Computed values

We ran B2GP-PLYP-D3(BJ)//ωB97X-D3(BJ) on the gas-phase dissociative ionization e⁻ + ZnMe(nPr) → ZnMe + nPr⁺ (rearranged) + 2 e⁻ (remark: not checked against measurements) and found that its thermodynamic energy threshold E_thr at 0 K is 10.04 eV.

When the Br-loss channel forming SOBr⁻ in DEA to gaseous SOBr₂ is calculated with ωB97M-V//ωB97X-D3(BJ) (remark: not checked against measurements; a ground state's spin is unsure), the thermodynamic energy threshold E_thr at 0 K is -0.52 eV.

We ran CCSD(T)//ωB97X-D3(BJ) on the gas-phase dissociative electron attachment e⁻ + MgCpH → MgCp + H⁻ (remark: not checked against measurements) and found that its thermodynamic energy threshold E_thr at 0 K is 2.29 eV.

We ran B2GP-PLYP-D3(BJ)//ωB97X-D3(BJ) on the gas-phase dissociative ionization e⁻ + MoCl3(OEt) → MoCl2(OEt)⁺ + Cl + 2 e⁻ (remark: not checked against measurements) and found that its thermodynamic energy threshold E_thr at 0 K is 11.17 eV.

We ran ωB97M-V//ωB97X-D3(BJ) on the gas-phase dissociative ionization e⁻ + PMe2(OtBu) → PMe2⁺ + OtBu + 2 e⁻ (remark: not checked against measurements) and found that its thermodynamic energy threshold E_thr at 0 K is 11.47 eV.

We ran ωB97M-V//ωB97X-D3(BJ) on the gas-phase dissociative ionization e⁻ + AlMe2(AsH3) → AlMe2⁺ + AsH3 + 2 e⁻ (remark: not checked against measurements) and found that its thermodynamic energy threshold E_thr at 0 K is 6.22 eV.

We ran ωB97M-V//ωB97X-D3(BJ) on the gas-phase dissociative ionization e⁻ + SiMe3Cl → SiMe2Cl⁺ + CH3 + 2 e⁻ (remark: not checked against measurements) and found that its thermodynamic energy threshold E_thr at 0 K is 10.60 eV.

When the O-loss channel forming RuCl₄⁻ in DEA to gaseous RuOCl₄ is calculated with CCSD(T)//ωB97X-D3(BJ) (remark: not checked against measurements; a large triples correction), the thermodynamic energy threshold E_thr at 0 K is -0.76 eV.

When dissociative electron attachment to gas-phase Cd(OH)₂ forming OH⁻ and Cd(OH) is calculated with PBE0-D3(BJ)//ωB97X-D3(BJ) (remark: not checked against measurements), the thermodynamic energy threshold E_thr at 0 K is 1.77 eV.

We ran B2GP-PLYP-D3(BJ)//ωB97X-D3(BJ) on the polar dissociation of an isolated TaHCl₃ molecule to TaCl₃⁺ and H⁻ by electron impact (remark: not checked against measurements) and found that its thermodynamic energy threshold E_thr at 0 K is 9.78 eV.

We ran r2SCAN-D4//ωB97X-D3(BJ) on the gas-phase dissociative ionization e⁻ + GeCl3(OMe) → GeCl2(OMe)⁺ + Cl + 2 e⁻ (remark: not checked against measurements) and found that its thermodynamic energy threshold E_thr at 0 K is 11.90 eV.

When the gas-phase electron-impact dissociative ionization BH₂(NH₂) + e⁻ → H⁺ + BH(NH₂) + 2e⁻ is calculated with CCSD(T)//ωB97X-D3(BJ) (remark: not checked against measurements), the thermodynamic energy threshold E_thr at 0 K is 18.12 eV.

We ran ωB97M-V//ωB97X-D3(BJ) on the gas-phase dissociative electron attachment e⁻ + CrCp2 → CrCp⁻ + Cp (remark: not checked against measurements) and found that its thermodynamic energy threshold E_thr at 0 K is 3.02 eV.

When the gas-phase dissociative ionization e⁻ + SiMe(OMe)3 → Si(OMe)3 + CH3⁺ + 2 e⁻ is calculated with CCSD(T)//ωB97X-D3(BJ) (remark: not checked against measurements), the thermodynamic energy threshold E_thr at 0 K is 13.96 eV.

When dissociative ionization of gas-phase AlCl₂Br by electron impact to give AlCl₂⁺ + Br + 2e⁻ is calculated with B2GP-PLYP-D3(BJ)//ωB97X-D3(BJ) (remark: not checked against measurements), the thermodynamic energy threshold E_thr at 0 K is 12.01 eV.

When the gas-phase ion-pair formation e⁻ + AlMe2(NHtBu) → AlMe2⁻ + NHtBu⁺ (rearranged) + e⁻ is calculated with r2SCAN-D4//ωB97X-D3(BJ) (remark: not checked against measurements), the thermodynamic energy threshold E_thr at 0 K is 8.42 eV.

When the gas-phase electron-impact dissociative ionization SeF₅ + e⁻ → F⁺ + SeF₄ + 2e⁻ is calculated with PBE0-D3(BJ)//ωB97X-D3(BJ) (remark: not checked against measurements), the thermodynamic energy threshold E_thr at 0 K is 18.73 eV.

When the polar dissociation of an isolated HfH₂Cl molecule to HfH₂⁺ and Cl⁻ by electron impact is calculated with PBE0-D3(BJ)//ωB97X-D3(BJ) (remark: not checked against measurements), the thermodynamic energy threshold E_thr at 0 K is 8.94 eV.

When the gas-phase dissociative electron attachment e⁻ + B(vinyl)Cl2 → BCl2 + C2H3⁻ is calculated with CCSD(T)//ωB97X-D3(BJ) (remark: not checked against measurements), the thermodynamic energy threshold E_thr at 0 K is 4.30 eV.

We ran PBE0-D3(BJ)//ωB97X-D3(BJ) on dissociative electron attachment to gas-phase Pt(O₂CH)₂ yielding rearranged Pt(O₂CH)⁻ and O₂CH (remark: not checked against measurements) and found that its thermodynamic energy threshold E_thr at 0 K is 2.34 eV.

We ran ωB97M-V//ωB97X-D3(BJ) on the dissociative attachment process e + C₃F₆ → F⁻ + CF₃CFCF in the gas phase (parent molecule: hexafluoropropene) (remark: not checked against measurements) and found that its thermodynamic energy threshold E_thr at 0 K is 2.15 eV.

When the H-loss channel forming SbCl₂⁻ in DEA to gaseous SbHCl₂ is calculated with CCSD(T)//ωB97X-D3(BJ) (remark: not checked against measurements; a ground state's spin is unsure), the thermodynamic energy threshold E_thr at 0 K is 0.72 eV.

When the gas-phase dissociative electron attachment e⁻ + BFCl2 → BFCl⁻ + Cl is calculated with r2SCAN-D4//ωB97X-D3(BJ) (remark: not checked against measurements), the thermodynamic energy threshold E_thr at 0 K is 3.93 eV.

We ran PBE0-D3(BJ)//ωB97X-D3(BJ) on the Br-loss channel forming RuOBr⁻ in DEA to gaseous RuOBr₂ (remark: not checked against measurements; a ground state's spin is unsure) and found that its thermodynamic energy threshold E_thr at 0 K is 0.47 eV.

When the gas-phase dissociative ionization e⁻ + LaCp3 → LaCp2 + Cp⁺ + 2 e⁻ is calculated with ωB97M-V//ωB97X-D3(BJ) (remark: not checked against measurements), the thermodynamic energy threshold E_thr at 0 K is 12.70 eV.

When the gas-phase dissociative electron attachment e⁻ + SiMeBr2 → SiBr2 + CH3⁻ is calculated with PBE0-D3(BJ)//ωB97X-D3(BJ) (remark: not checked against measurements), the thermodynamic energy threshold E_thr at 0 K is 2.25 eV.

We ran B2GP-PLYP-D3(BJ)//ωB97X-D3(BJ) on the gas-phase EI fragmentation pathway Ru(CO)₄(NH₃) + e⁻ → [Ru(CO)₄]⁺ + NH₃ + 2e⁻ (remark: not checked against measurements) and found that its thermodynamic energy threshold E_thr at 0 K is 8.71 eV.

When the gas-phase dissociative ionization e⁻ + Zr(OMe)4(OH2) → Zr(OMe)4 + H2O⁺ + 2 e⁻ is calculated with ωB97M-V//ωB97X-D3(BJ) (remark: not checked against measurements), the thermodynamic energy threshold E_thr at 0 K is 12.87 eV.

We ran ωB97M-V//ωB97X-D3(BJ) on the gas-phase dissociative electron attachment e⁻ + MoCl(OEt) → Mo(OEt) + Cl⁻ (remark: not checked against measurements) and found that its thermodynamic energy threshold E_thr at 0 K is 0.78 eV.

When the O-loss channel forming MoBr₃⁻ in DEA to gaseous MoOBr₃ is calculated with CCSD(T)//ωB97X-D3(BJ) (remark: not checked against measurements; a large triples correction), the thermodynamic energy threshold E_thr at 0 K is 3.47 eV.

We ran PBE0-D3(BJ)//ωB97X-D3(BJ) on the gas-phase dissociative electron attachment e⁻ + Ga(MeCp)Me → GaMe + MeCp⁻ (remark: not checked against measurements) and found that its thermodynamic energy threshold E_thr at 0 K is -0.32 eV.

We ran PBE0-D3(BJ)//ωB97X-D3(BJ) on the gas-phase dissociative electron attachment e⁻ + CH3CO → CMe⁻ + O (parent molecule: acetyl radical) (remark: not checked against measurements) and found that its thermodynamic energy threshold E_thr at 0 K is 7.27 eV.